Relaxed structures from a DFT study of these cases, among others:
- the reaction H(surface) + HBr(g) → Br(surface) + H2(g) on Si(100)-(2×1), with one H on each dimer atom, after replacing 0.8 H per nm² by Br
- the reaction H(surface) + 1/2 Br2(g) → Br(surface) + 1/2 H2(g) on Si(100)-(2×1), with one H on each dimer atom, after replacing 0.8 H per nm² by Br
- the removal of one surface atom as SiBr(g) on Si(100)-(2×1), with one H on each dimer atom, after replacing 0.8 H per nm² by Br
- the removal of one surface atom as SiH(g) on Si(100)-(2×1), with one H on each dimer atom
- the reaction H(surface) + HBr(g) → Br(surface) + H2(g) on Si(100)-(2×1), with one H on each dimer atom, after replacing 1.7 H per nm² by Br
- the reaction H(surface) + 1/2 Br2(g) → Br(surface) + 1/2 H2(g) on Si(100)-(2×1), with one H on each dimer atom, after replacing 1.7 H per nm² by Br
- the removal of one surface atom as SiBr(g) on Si(100)-(2×1), with one H on each dimer atom, after replacing 1.7 H per nm² by Br
- the removal of one surface atom as SiBr2(g) on Si(100)-(2×1), with one H on each dimer atom, after replacing 1.7 H per nm² by Br

They can include metastable forms and reference structures, such as a clean host or a free molecule. Learned potentials proposed many of the starting structures, and made any amorphous part.

The starting surface (24 H and 56 Si atoms), relaxed in r2SCAN+rVV10 with the first 32 atoms held:
80
Lattice="10.8715 0 0 0 10.8715 0 0 0 30" pbc="T T F"
H 0.806 0.806 2.006
H 6.239 0.804 2
H 1.912 1.912 2.006
H 7.35 1.914 2
H 3.524 3.524 2.006
H 8.957 3.522 2
H 4.63 4.63 2.006
H 10.068 4.632 2
H 0.804 6.239 2
H 6.242 6.242 2.006
H 7.348 7.348 2.006
H 1.914 7.35 2
H 3.522 8.957 2
H 8.959 8.959 2.006
H 4.632 10.068 2
H 10.066 10.066 2.006
Si 0 0 2.928
Si 5.436 0 2.928
Si 2.718 2.718 2.928
Si 8.154 2.718 2.928
Si 0 5.436 2.928
Si 5.436 5.436 2.928
Si 2.718 8.154 2.928
Si 8.154 8.154 2.928
Si 4.077 1.359 4.287
Si 9.513 1.359 4.287
Si 1.359 4.077 4.287
Si 6.795 4.077 4.287
Si 4.077 6.795 4.287
Si 9.513 6.795 4.287
Si 1.359 9.513 4.287
Si 6.795 9.513 4.287
Si 8.13 0.023 5.644
Si 5.459 2.695 5.644
Si 10.848 2.741 5.644
Si 8.177 5.412 5.644
Si 2.695 5.459 5.644
Si 0.023 8.13 5.644
Si 5.412 8.177 5.644
Si 2.741 10.848 5.644
Si 1.359 1.359 6.918
Si 4.077 4.077 6.918
Si 6.795 6.795 6.917
Si 9.513 9.513 6.917
Si 6.795 1.359 7.085
Si 9.512 4.077 7.085
Si 1.359 6.795 7.085
Si 4.077 9.512 7.085
Si 0 0 8.233
Si 2.718 2.718 8.233
Si 5.436 5.436 8.233
Si 8.154 8.153 8.233
Si 5.436 0 8.486
Si 8.154 2.718 8.487
Si 0 5.436 8.486
Si 2.718 8.153 8.486
Si 9.59 1.281 9.726
Si 4 1.436 9.726
Si 1.436 4 9.726
Si 6.717 4.154 9.726
Si 4.154 6.718 9.726
Si 9.435 6.872 9.726
Si 6.872 9.435 9.726
Si 1.282 9.59 9.727
Si 2.21 0.508 10.945
Si 0.507 2.21 10.945
Si 4.928 3.225 10.945
Si 3.225 4.928 10.945
Si 7.647 5.943 10.945
Si 5.944 7.646 10.946
Si 10.364 8.661 10.945
Si 8.661 10.364 10.945
H 2.589 0.13 12.339
H 0.129 2.588 12.339
H 5.306 2.847 12.339
H 2.847 5.306 12.339
H 8.025 5.564 12.339
H 5.566 8.025 12.339
H 10.742 8.283 12.339
H 8.282 10.743 12.339

A gas (1 H and 1 Si atoms, net moment 1 μB), relaxed in r2SCAN+rVV10:
2
pbc="F F F"
Si 0 0.009 -0.764
H 0 -0.009 0.764

The surface at one coverage (1 Br, 23 H and 56 Si atoms), relaxed in r2SCAN+rVV10 with the first 32 atoms held:
80
Lattice="10.8715 0 0 0 10.8715 0 0 0 30" pbc="T T F"
H 0.806 0.806 2.006
H 6.239 0.804 2
H 1.912 1.912 2.006
H 7.35 1.914 2
H 3.524 3.524 2.006
H 8.957 3.522 2
H 4.63 4.63 2.006
H 10.068 4.632 2
H 0.804 6.239 2
H 6.242 6.242 2.006
H 7.348 7.348 2.006
H 1.914 7.35 2
H 3.522 8.957 2
H 8.959 8.959 2.006
H 4.632 10.068 2
H 10.066 10.066 2.006
Si 0 0 2.928
Si 5.436 0 2.928
Si 2.718 2.718 2.928
Si 8.154 2.718 2.928
Si 0 5.436 2.928
Si 5.436 5.436 2.928
Si 2.718 8.154 2.928
Si 8.154 8.154 2.928
Si 4.077 1.359 4.287
Si 9.513 1.359 4.287
Si 1.359 4.077 4.287
Si 6.795 4.077 4.287
Si 4.077 6.795 4.287
Si 9.513 6.795 4.287
Si 1.359 9.513 4.287
Si 6.795 9.513 4.287
Si 8.13 0.024 5.643
Si 5.458 2.695 5.643
Si 10.848 2.741 5.644
Si 8.177 5.413 5.642
Si 2.695 5.459 5.644
Si 0.025 8.129 5.643
Si 5.412 8.178 5.644
Si 2.74 10.848 5.642
Si 1.36 1.36 6.916
Si 4.077 4.077 6.918
Si 6.794 6.794 6.916
Si 9.514 9.512 6.913
Si 6.794 1.36 7.083
Si 9.513 4.08 7.083
Si 1.36 6.794 7.086
Si 4.075 9.513 7.083
Si 2.718 2.718 8.233
Si 5.436 5.436 8.233
Si 8.159 8.151 8.228
Si 0.003 10.866 8.228
Si 5.43 0.004 8.481
Si 8.15 2.725 8.481
Si 0.002 5.434 8.487
Si 2.721 8.153 8.487
Si 9.596 1.295 9.71
Si 3.999 1.438 9.728
Si 1.437 3.998 9.727
Si 6.717 4.155 9.728
Si 4.157 6.718 9.727
Si 9.437 6.869 9.726
Si 6.859 9.43 9.71
Si 1.286 9.589 9.727
Si 2.212 0.507 10.949
Si 0.508 2.209 10.949
Si 3.227 4.928 10.945
Si 7.648 5.943 10.948
Si 5.945 7.647 10.949
Si 10.368 8.658 10.942
Si 8.663 10.363 10.895
Si 4.93 3.224 10.95
H 2.594 0.127 12.34
H 0.118 2.588 12.338
H 5.308 2.846 12.343
H 2.846 5.309 12.338
H 8.028 5.563 12.34
H 5.566 8.037 12.338
H 10.717 8.309 12.35
Br 8.051 0.099 12.976

The surface at one coverage (2 Br, 22 H and 56 Si atoms), relaxed in r2SCAN+rVV10 with the first 32 atoms held:
80
Lattice="10.8715 0 0 0 10.8715 0 0 0 30" pbc="T T F"
H 0.806 0.806 2.006
H 6.239 0.804 2
H 1.912 1.912 2.006
H 7.35 1.914 2
H 3.524 3.524 2.006
H 8.957 3.522 2
H 4.63 4.63 2.006
H 10.068 4.632 2
H 0.804 6.239 2
H 6.242 6.242 2.006
H 7.348 7.348 2.006
H 1.914 7.35 2
H 3.522 8.957 2
H 8.959 8.959 2.006
H 4.632 10.068 2
H 10.066 10.066 2.006
Si 0 0 2.928
Si 5.436 0 2.928
Si 2.718 2.718 2.928
Si 8.154 2.718 2.928
Si 0 5.436 2.928
Si 5.436 5.436 2.928
Si 2.718 8.154 2.928
Si 8.154 8.154 2.928
Si 4.077 1.359 4.287
Si 9.513 1.359 4.287
Si 1.359 4.077 4.287
Si 6.795 4.077 4.287
Si 4.077 6.795 4.287
Si 9.513 6.795 4.287
Si 1.359 9.513 4.287
Si 6.795 9.513 4.287
Si 8.13 0.024 5.644
Si 5.46 2.694 5.643
Si 10.848 2.742 5.644
Si 8.176 5.413 5.641
Si 2.694 5.459 5.644
Si 0.024 8.13 5.643
Si 5.412 8.177 5.644
Si 2.74 10.849 5.641
Si 1.359 1.358 6.917
Si 4.078 4.076 6.915
Si 6.795 6.794 6.917
Si 9.513 9.512 6.915
Si 6.795 1.359 7.085
Si 9.51 4.079 7.081
Si 1.359 6.795 7.085
Si 4.075 9.514 7.081
Si 2.723 2.715 8.231
Si 5.439 5.43 8.231
Si 8.159 8.15 8.231
Si 0.003 10.866 8.231
Si 5.431 0.002 8.483
Si 8.152 2.723 8.483
Si 10.867 5.438 8.483
Si 2.716 8.159 8.483
Si 9.597 1.294 9.714
Si 3.999 1.433 9.731
Si 1.423 3.991 9.713
Si 6.719 4.153 9.732
Si 4.161 6.73 9.714
Si 9.435 6.869 9.731
Si 6.859 9.427 9.713
Si 1.284 9.589 9.732
Si 4.932 3.22 10.949
Si 3.226 4.926 10.899
Si 10.368 8.656 10.949
Si 8.662 10.361 10.899
Si 2.211 0.506 10.954
Si 0.508 2.209 10.956
Si 7.647 5.942 10.954
Si 5.943 7.645 10.956
H 2.592 0.125 12.345
H 0.118 2.598 12.34
H 8.028 5.561 12.345
H 5.554 8.034 12.341
H 5.279 2.872 12.356
H 10.715 8.307 12.356
Br 8.051 0.098 12.978
Br 2.615 5.535 12.978

The surface at one coverage (2 Br, 22 H and 56 Si atoms), relaxed in r2SCAN+rVV10 with the first 32 atoms held:
80
Lattice="10.8715 0 0 0 10.8715 0 0 0 30" pbc="T T F"
H 0.806 0.806 2.006
H 6.239 0.804 2
H 1.912 1.912 2.006
H 7.35 1.914 2
H 3.524 3.524 2.006
H 8.957 3.522 2
H 4.63 4.63 2.006
H 10.068 4.632 2
H 0.804 6.239 2
H 6.242 6.242 2.006
H 7.348 7.348 2.006
H 1.914 7.35 2
H 3.522 8.957 2
H 8.959 8.959 2.006
H 4.632 10.068 2
H 10.066 10.066 2.006
Si 0 0 2.928
Si 5.436 0 2.928
Si 2.718 2.718 2.928
Si 8.154 2.718 2.928
Si 0 5.436 2.928
Si 5.436 5.436 2.928
Si 2.718 8.154 2.928
Si 8.154 8.154 2.928
Si 4.077 1.359 4.287
Si 9.513 1.359 4.287
Si 1.359 4.077 4.287
Si 6.795 4.077 4.287
Si 4.077 6.795 4.287
Si 9.513 6.795 4.287
Si 1.359 9.513 4.287
Si 6.795 9.513 4.287
Si 8.129 0.025 5.644
Si 5.457 2.696 5.646
Si 10.848 2.74 5.644
Si 8.177 5.414 5.644
Si 2.696 5.458 5.646
Si 0.025 8.129 5.644
Si 5.414 8.177 5.644
Si 2.74 10.848 5.644
Si 1.36 1.36 6.922
Si 4.077 4.077 6.925
Si 6.793 6.793 6.922
Si 9.513 9.513 6.914
Si 6.793 1.361 7.088
Si 9.512 4.077 7.084
Si 1.361 6.793 7.088
Si 4.077 9.512 7.084
Si 2.718 2.717 8.244
Si 5.436 5.436 8.244
Si 8.157 8.157 8.234
Si 10.868 10.868 8.234
Si 5.427 0.005 8.488
Si 8.148 2.726 8.488
Si 0.005 5.427 8.488
Si 2.726 8.148 8.488
Si 9.594 1.298 9.721
Si 3.997 1.436 9.74
Si 1.437 3.997 9.74
Si 6.717 4.157 9.74
Si 4.157 6.717 9.74
Si 9.432 6.855 9.721
Si 6.855 9.431 9.721
Si 1.298 9.593 9.721
Si 10.369 8.656 10.908
Si 8.656 10.369 10.908
Si 2.209 0.505 10.964
Si 0.506 2.208 10.963
Si 4.929 3.225 10.962
Si 3.225 4.928 10.962
Si 7.648 5.945 10.964
Si 5.945 7.648 10.964
H 2.586 0.115 12.352
H 0.116 2.586 12.352
H 5.307 2.846 12.354
H 2.847 5.306 12.354
H 8.038 5.568 12.352
H 5.568 8.037 12.352
Br 8.085 0.068 13.003
Br 0.067 8.084 13.003

The surface at one coverage (4 Br, 20 H and 56 Si atoms), relaxed in r2SCAN+rVV10 with the first 32 atoms held:
80
Lattice="10.8715 0 0 0 10.8715 0 0 0 30" pbc="T T F"
H 0.806 0.806 2.006
H 6.239 0.804 2
H 1.912 1.912 2.006
H 7.35 1.914 2
H 3.524 3.524 2.006
H 8.957 3.522 2
H 4.63 4.63 2.006
H 10.068 4.632 2
H 0.804 6.239 2
H 6.242 6.242 2.006
H 7.348 7.348 2.006
H 1.914 7.35 2
H 3.522 8.957 2
H 8.959 8.959 2.006
H 4.632 10.068 2
H 10.066 10.066 2.006
Si 0 0 2.928
Si 5.436 0 2.928
Si 2.718 2.718 2.928
Si 8.154 2.718 2.928
Si 0 5.436 2.928
Si 5.436 5.436 2.928
Si 2.718 8.154 2.928
Si 8.154 8.154 2.928
Si 4.077 1.359 4.287
Si 9.513 1.359 4.287
Si 1.359 4.077 4.287
Si 6.795 4.077 4.287
Si 4.077 6.795 4.287
Si 9.513 6.795 4.287
Si 1.359 9.513 4.287
Si 6.795 9.513 4.287
Si 8.131 0.022 5.642
Si 5.46 2.694 5.644
Si 10.847 2.742 5.644
Si 8.176 5.414 5.642
Si 2.696 5.458 5.642
Si 0.024 8.13 5.644
Si 5.411 8.178 5.644
Si 2.74 10.849 5.642
Si 1.359 1.36 6.917
Si 4.077 4.077 6.917
Si 6.794 6.795 6.917
Si 9.513 9.513 6.917
Si 6.797 1.357 7.083
Si 9.511 4.079 7.083
Si 1.361 6.793 7.083
Si 4.075 9.515 7.083
Si 0 0.001 8.233
Si 2.718 2.719 8.233
Si 5.436 5.436 8.233
Si 8.153 8.154 8.233
Si 5.436 0 8.482
Si 8.154 2.718 8.482
Si 0 5.436 8.482
Si 2.718 8.154 8.482
Si 9.595 1.295 9.723
Si 4.012 1.442 9.722
Si 1.424 3.995 9.723
Si 6.712 4.142 9.723
Si 4.159 6.731 9.723
Si 9.448 6.878 9.722
Si 6.86 9.431 9.723
Si 1.277 9.578 9.723
Si 2.21 0.509 10.914
Si 3.226 4.928 10.914
Si 7.646 5.945 10.914
Si 8.662 10.364 10.914
Si 0.503 2.215 10.964
Si 4.932 3.222 10.963
Si 5.939 7.651 10.964
Si 10.368 8.658 10.963
H 0.143 2.576 12.363
H 5.293 2.86 12.362
H 5.579 8.011 12.363
H 10.729 8.296 12.362
Br 8.049 0.105 12.984
Br 8.261 5.332 12.983
Br 2.614 5.541 12.984
Br 2.825 10.768 12.983

The surface at one coverage (6 Br, 18 H and 56 Si atoms), relaxed in r2SCAN+rVV10 with the first 32 atoms held:
80
Lattice="10.8715 0 0 0 10.8715 0 0 0 30" pbc="T T F"
H 0.806 0.806 2.006
H 6.239 0.804 2
H 1.912 1.912 2.006
H 7.35 1.914 2
H 3.524 3.524 2.006
H 8.957 3.522 2
H 4.63 4.63 2.006
H 10.068 4.632 2
H 0.804 6.239 2
H 6.242 6.242 2.006
H 7.348 7.348 2.006
H 1.914 7.35 2
H 3.522 8.957 2
H 8.959 8.959 2.006
H 4.632 10.068 2
H 10.066 10.066 2.006
Si 0 0 2.928
Si 5.436 0 2.928
Si 2.718 2.718 2.928
Si 8.154 2.718 2.928
Si 0 5.436 2.928
Si 5.436 5.436 2.928
Si 2.718 8.154 2.928
Si 8.154 8.154 2.928
Si 4.077 1.359 4.287
Si 9.513 1.359 4.287
Si 1.359 4.077 4.287
Si 6.795 4.077 4.287
Si 4.077 6.795 4.287
Si 9.513 6.795 4.287
Si 1.359 9.513 4.287
Si 6.795 9.513 4.287
Si 8.129 0.025 5.64
Si 5.455 2.699 5.646
Si 10.849 2.742 5.644
Si 8.176 5.412 5.644
Si 2.699 5.455 5.646
Si 0.025 8.129 5.64
Si 5.412 8.176 5.644
Si 2.742 10.849 5.644
Si 1.36 1.361 6.918
Si 4.077 4.077 6.934
Si 6.793 6.794 6.918
Si 9.513 9.513 6.905
Si 6.792 1.362 7.077
Si 9.513 4.077 7.084
Si 1.362 6.792 7.077
Si 4.077 9.513 7.084
Si 8.155 8.156 8.222
Si 10.869 10.87 8.222
Si 2.713 2.714 8.252
Si 5.44 5.441 8.252
Si 5.441 0 8.478
Si 8.154 2.713 8.478
Si 0 5.442 8.478
Si 2.712 8.154 8.479
Si 9.573 1.268 9.711
Si 4.011 1.42 9.734
Si 1.42 4.011 9.735
Si 6.734 4.144 9.734
Si 4.143 6.734 9.735
Si 9.452 6.887 9.71
Si 6.886 9.452 9.711
Si 1.267 9.574 9.71
Si 2.197 0.489 10.918
Si 0.49 2.197 10.919
Si 4.935 3.219 10.941
Si 3.219 4.935 10.942
Si 7.664 5.957 10.918
Si 5.957 7.664 10.919
Si 10.364 8.661 10.964
Si 8.661 10.364 10.964
H 10.76 8.265 12.343
H 8.267 10.759 12.344
Br 5.521 2.632 13.012
Br 10.761 2.625 13.022
Br 2.636 5.519 13.013
Br 8.268 5.527 13.02
Br 5.53 8.265 13.022
Br 2.628 10.758 13.02

The surface at one coverage (8 Br, 16 H and 56 Si atoms), relaxed in r2SCAN+rVV10 with the first 32 atoms held:
80
Lattice="10.8715 0 0 0 10.8715 0 0 0 30" pbc="T T F"
H 0.806 0.806 2.006
H 6.239 0.804 2
H 1.912 1.912 2.006
H 7.35 1.914 2
H 3.524 3.524 2.006
H 8.957 3.522 2
H 4.63 4.63 2.006
H 10.068 4.632 2
H 0.804 6.239 2
H 6.242 6.242 2.006
H 7.348 7.348 2.006
H 1.914 7.35 2
H 3.522 8.957 2
H 8.959 8.959 2.006
H 4.632 10.068 2
H 10.066 10.066 2.006
Si 0 0 2.928
Si 5.436 0 2.928
Si 2.718 2.718 2.928
Si 8.154 2.718 2.928
Si 0 5.436 2.928
Si 5.436 5.436 2.928
Si 2.718 8.154 2.928
Si 8.154 8.154 2.928
Si 4.077 1.359 4.287
Si 9.513 1.359 4.287
Si 1.359 4.077 4.287
Si 6.795 4.077 4.287
Si 4.077 6.795 4.287
Si 9.513 6.795 4.287
Si 1.359 9.513 4.287
Si 6.795 9.513 4.287
Si 8.131 0.022 5.643
Si 5.458 2.696 5.644
Si 10.849 2.74 5.643
Si 8.175 5.414 5.644
Si 2.696 5.458 5.643
Si 0.022 8.132 5.644
Si 5.414 8.176 5.643
Si 2.74 10.85 5.644
Si 1.359 1.36 6.921
Si 4.077 4.078 6.922
Si 6.795 6.795 6.922
Si 9.512 9.513 6.921
Si 6.795 1.359 7.078
Si 9.513 4.077 7.079
Si 1.359 6.794 7.078
Si 4.077 9.512 7.078
Si -0.001 0.001 8.24
Si 2.718 2.719 8.241
Si 5.435 5.437 8.243
Si 8.152 8.155 8.243
Si 5.437 0 8.474
Si 8.154 2.718 8.476
Si 0 5.435 8.476
Si 2.718 8.153 8.474
Si 9.579 1.292 9.725
Si 4.011 1.425 9.721
Si 1.426 4.01 9.725
Si 6.729 4.143 9.722
Si 4.143 6.73 9.726
Si 9.446 6.861 9.722
Si 6.859 9.446 9.726
Si 1.292 9.579 9.72
Si 2.215 0.502 10.93
Si 0.507 2.211 10.933
Si 4.931 3.221 10.931
Si 3.224 4.931 10.934
Si 7.649 5.94 10.932
Si 5.941 7.649 10.938
Si 10.367 8.658 10.931
Si 8.659 10.365 10.934
Br 8.145 0.009 13.032
Br 5.45 2.702 13.027
Br 10.866 2.725 13.032
Br 2.71 5.448 13.031
Br 8.171 5.418 13.027
Br 0.018 8.139 13.026
Br 5.436 8.158 13.042
Br 2.739 10.85 13.023
